Q: What does DFT-HSE06 give for tetragonal LuBiO4 (I4_1/a, No. 88)?
A: The computed band-gap energy is 2.25 eV.

Q: What does DFT-HSE06 give for orthorhombic LaBSe3 (Pna2_1, No. 33)?
A: The computed band-gap energy is 2.78 eV.